DFT results

Q: What does PBEsol give for an atomically thin sheet of WNbS2Se2 (+0.75% biaxial strain in its plane) (remark: doubtful)?
A: The E_vac − EF is 5.4 eV.

Task: estimate the PBE0@PBE result for GeSiO4 (space group No. 7).
Answer: calculated direct band gap 7.538 eV